La3 Pd1 [Cmcm, no. 63], neutral vacant Pd site, supercell size: 24 atoms by PBEsol → DOS near EF (about ±0.4 eV) 1.339 states/eV per atom
Co3 Hf2 Zr1 (110) surface [P4/mmm, no. 123], t_film = 4.4 Å by r2SCAN → DOS near EF (about ±0.2 eV) 0.759 states/eV per atom, spin polarization near EF -26.98 %, largest atomic spin magnetic moment 0.909 μB
MgCu5 [P6/mmm], neutral Mg vacancy, 36-atom cell, Cu-rich by r²SCAN+rVV10 (remark: doubtful) → energy of formation 2.3 eV
Mg3 Ru1 Zn8 [P3m1, no. 156], neutral vacant Zn site (site 1 of 4), supercell size: 36 atoms by AM05 → DOS near EF (about ±0.4 eV) 0.286 states/eV per atom